{"formula": "Hf2Zr3N4", "sg": "No. 164", "xc": "r²SCAN, for the best-conducting or the mean polarisation", "remark": "above a zero of ε1 at 3.23 eV that is too damped to count", "lowest plasmon energy for the electric field along the most conductive direction or averaged over directions [eV]": 16.28}
{"formula": "NiTa8C4S8", "sg": "No. 164", "case": "wavelength: 555, thickness: 200", "xc": "r²SCAN, for the best-conducting or the mean polarisation", "remark": "above a zero of ε1 at 1.90 eV that is too damped to count", "lowest plasmon energy for the electric field along the most conductive direction or averaged over directions [eV]": 22.31}
{"formula": "Fe5Sn", "sg": "P-3m1", "xc": "r²SCAN+rVV10, for the best-conducting or the mean polarisation", "remark": "above a zero of ε1 at 2.98 eV that is too damped to count", "lowest plasmon energy for the electric field along the most conductive direction or averaged over directions [eV]": 15.49}
{"formula": "Ti5In2Sn", "sg": "No. 139", "xc": "r²SCAN, for the best-conducting or the mean polarisation", "remark": "above a zero of ε1 at 0.67 eV that is too damped to count", "lowest plasmon energy for the electric field along the most conductive direction or averaged over directions [eV]": 14.76}